Calculated properties

We ran PBEsol on the band of the Ge-Si stretch of SiH2 bonded to Cl and Ge (mixed with the motion of the slab's own bonds; one mode per cell) at the reacting site after the step SiH3Cl(g) → SiH2Cl* + H* (at the two atoms of one dimer (bare Si and bare Ge)) on clean Si(001)-(2×1) surface (A$_{cell}$ = 2.4 nm²) (remark: not checked against measurements; the product may have lower forms) and found that its IR band intensity per simulation cell (electric field along the surface normal) is 0.2 km/mol.

When the band of the bend of OH bonded to Hf (mixed with the bend of OH bonded to Hf and Si; Hf-O stretch of OH bonded to Hf; the lower in wavenumber of 2 such; one mode per cell) at the reacting site after the step Hf-O-H* + SiMe3(NMe2) → Hf-O-SiMe3* + HNMe2 (earlier: HfCl4 binds at O-H and loses Cl as HCl, then H2O replaces the grafted group's Cl with OH, releasing HCl (three times)) on OH-terminated α-cristobalite SiO$_2$(101) with 4.9 single Si-OH groups per nm² (A$_{cell}$ = 1.6 nm²) is calculated with PBEsol (remark: not checked against measurements; another conformer than in r2SCAN+rVV10; a dipole slope is far from the other methods'; the product may have lower forms; less sure, as it couples to atoms that were held; rough, from few k-points), the in-plane infrared intensity I$_x$ + I$_y$ per cell is 110 km/mol.